{"formula": "RhCoPt₂", "sg": "R3̄m", "xc": "HSEsol", "calculated band gap [eV]": 0.00}